Computed values

Within r²SCAN, TaTiC2 [P-3m1, no. 164] is found to have a magnetic moment of 0.00 μB per atom.
HfMg16Ge8Si7N32 [Cm, no. 8] was studied in r2SCANh, where its calculated E_gap with SO coupling equals 3.87 eV, its mass per unit volume equals 4.14 g/cc and its signed distance to the hull of all other phases (positive above) equals 73 meV per atom.